Calculated properties

| Formula | Case | Functional | Remark | IR intensity per cell with the field normal to the surface [km/mol] |
|---|---|---|---|---|
| hydroxylated monoclinic HfO2(-111) slab carrying 2.3 bridging and 2.3 terminal OH groups per square nanometer | band of the Si-O stretch of O bonded to Hf and Si (one mode per cell) at the reacting site after the step O-H* + SiCl4 → O-SiCl3* + HCl, 1.3 nm² cell | r2SCAN+rVV10 | not checked against measurements; the product may have lower forms | 72 |